Calculated properties

[r2SCAN] ordered Hf₀.₃₇₅Zr₀.₆₂₅N [P1̄], oxygen dopant on a nitrogen site (O_{N}) (site 2 of 4), on 1 of 16 sublattice sites: lattice constant a = 3.225 Å, lattice constant b = 5.612 Å, lattice constant c = 10.68 Å, mean distance from the doped site to its 6 nearest neighbours = 2.354 Å, change in volume per atom = 0.124 %
[PBEsol] Fe₂O₇PV, slab model of the (010) surface, approximately 8 Å in thickness, {11-20}-oriented with respect to the parent hexagonal axes: lattice constant a = 4.984 Å, lattice constant b = 6.417 Å, mean distance to the nearest neighbour = 1.667 Å, height between the outermost atoms = 6.986 Å
[r2SCAN] Pb₃SSeTe [C2/m], phosphorus dopant on a sulfur site (P_{S}), on 1 of 6 sublattice sites: lattice constant a = 14.56 Å, lattice constant b = 4.408 Å, lattice constant c = 12.41 Å, mean distance from the doped site to its 6 nearest neighbours = 2.956 Å, change in volume per atom = -0.496 %
[r2SCAN] Sr2Au6Ga3 [R-3c]: lattice constant a = 8.496 Å, lattice constant c = 21.86 Å